Task: estimate the r²SCAN result for O$_{2}$SnZn (C2/m).
Answer: energy spacing of the two uppermost valence bands 0.11 eV

Task: estimate the r2SCAN+rVV10 result for CsRbNa2Br4 (P2/m).
Answer: energy spacing of the two uppermost valence bands 0.00 eV

Task: estimate the r2SCAN+rVV10 result for Cl$_{4}$InKMg (P2$_{1}$/m).
Answer: energy spacing of the two uppermost valence bands 0.00 eV

Task: estimate the r2SCAN+rVV10 result for C$_{9}$H$_{12}$N$_{2}$O$_{7}$S (P-1).
Answer: energy spacing of the two uppermost valence bands 0.15 eV

Task: estimate the r2SCAN+rVV10 result for KMoNaS$_{4}$ (P2$_{1}$/m).
Answer: energy spacing of the two uppermost valence bands 0.00 eV

Task: estimate the r2SCAN+rVV10 result for HfMgNa$_{2}$Te$_{4}$ (P2/m).
Answer: energy spacing of the two uppermost valence bands 0.00 eV

Q: What does r2SCAN+rVV10 give for Ba$_{2}$CaS$_{4}$Sn (P2/m)?
A: The energy spacing of the two uppermost valence bands is 1.33 eV.

Q: What does r2SCAN+rVV10 give for C$_{12}$H$_{12}$BrPS (P-1)?
A: The energy spacing of the two uppermost valence bands is 0.00 eV.

Q: What does r2SCAN+rVV10 give for C$_{12}$H$_{15}$ClN$_{4}$O$_{3}$ (P-1)?
A: The energy spacing of the two uppermost valence bands is 0.01 eV.

Q: What does r2SCAN+rVV10 give for At$_{2}$Br (C2)?
A: The energy spacing of the two uppermost valence bands is 0.03 eV.

Q: What does r²SCAN give for Li3PaS4 (P2/c)?
A: The energy spacing of the two uppermost valence bands is 0.00 eV.

Task: estimate the r²SCAN result for CsRb2NpO5 (Immm).
Answer: energy spacing of the two uppermost valence bands 0.00 eV

Q: What does r²SCAN give for thallium(I) perrhenate (P2$_{1}$/c)?
A: The energy spacing of the two uppermost valence bands is 0.00 eV.

Task: estimate the r2SCAN+rVV10 result for Br$_{6}$NaRbSr$_{2}$ (R3).
Answer: energy spacing of the two uppermost valence bands 0.00 eV

Task: estimate the r2SCAN+rVV10 result for AlAs$_{2}$Cs$_{2}$Na (Ibam).
Answer: energy spacing of the two uppermost valence bands 0.15 eV

Task: estimate the r2SCAN+rVV10 result for K3BiS3 (P213).
Answer: energy spacing of the two uppermost valence bands 0.00 eV